With PBEsol on HSE06 geometries, we obtain for Sc on Hf's site in HfO2 in Pca21 (charge 0, spin 1/2, about C1 symmetry, nucleus: Hf with 7 O at 2.03 to 2.25 Å, 2.25 Å from the atom with the most spin) (remark: a lower, rearranged state exists; the electron may be partly the host's own; the isotropic part lacks core polarization) an isotropic ¹⁷⁷Hf hyperfine coupling a of -11.4 MHz and an axial ¹⁷⁷Hf hyperfine coupling b (A∥ = a + 2b) of -0.36 MHz.